According to r2SCAN, HfCoNiPt [Pmmm] has a Hf 5d projected DOS at the Fermi level (states/eV per Hf atom) of 0.074, a Co 3d projected DOS at the Fermi level (states/eV per Co atom) of 0.59, a Ni 3d projected DOS at the Fermi level (states/eV per Ni atom) of 0.32 and a Pt 5d projected DOS at the Fermi level (states/eV per Pt atom) of 0.15.
At the r2SCAN+rVV10 level, C9H5N [P-1] shows a hull distance of 469 meV per atom, a cohesive energy of 5.40 eV atom⁻¹ and a ρ_calc of 1.31 g/cm3.
According to r2SCAN+rVV10 shifted to the HSE06 gap, TiZrRb2S5 [Cmc2_1, #36] has an index of refraction along a at a wavelength of 589 nm of 2.47, an index of refraction for b-polarized light (589 nm) of 2.51 and an index of refraction for c-polarized light (589 nm) of 2.33.
According to r2SCAN, KMoO2F3 [Imma] has a me* (DOS) of 7.0 m_e, an effective density of states at the conduction band edge at 300 K of 4.6e+20 cm⁻³, a CB1–CB2 separation of 0.06 eV, a valence-band hole effective mass of 4.6 m_e, a density of states effective mass of holes of 11 m_e and a 300 K effective density of valence-band states NV of 9.4e+20 cm⁻³.
At the r2SCAN level, FeIr4Zn2Ge [P4/mmm] shows a bulk modulus B of 249 GPa.
At the r2SCAN+rVV10 level, SnK6I8 [Fm-3m, #225] shows a calculated band gap of 3.22 eV.
According to r2SCAN+rVV10, Bi4Pt3Te2 [P31m, #157] has a wavelength of the reflectance dip of 610 nm and a reflectivity at the dip wavelength of 55 %.
According to r2SCAN, Cu9Y3Ba6O20 [P-1, #2] has a ⟨V_Bader⟩(Ba) of 22.6 Å3, a ⟨V_Bader⟩(Y) of 11.9 Å3, a ⟨V_Bader⟩(Cu) of 11.4 Å3 and a ⟨V_Bader⟩(O) of 12.5 Å3.